{"compound": "ScAl3N4", "space_group": "P3m1", "system": "+1% biaxial strain in the (0001) plane, other dimensions held", "method": "GGA-PBEsol", "calculated band-gap energy [eV]": 3.01}
{"compound": "Hg2SnSiP4", "space_group": "I-4", "method": "HSE", "calculated band-gap energy [eV]": 1.21}
{"compound": "Br4KPdRb", "space_group": "Pmmm, #47", "system": "shear strain of +2.25% between the [001] and [100] directions", "method": "HSE", "calculated band-gap energy [eV]": 2.64}
{"compound": "Ge4LuNb", "space_group": "Amm2, #38", "method": "r2SCAN+SOC", "calculated band-gap energy [eV]": 0.00}